Calculated properties

* CrVTeO6 (P42nm): r²SCAN+U largest atomic magnetic moment 2.42 μB, magnetization 0.00 T, energy by which FM order is favored over the best competing order -28 meV per magnetic atom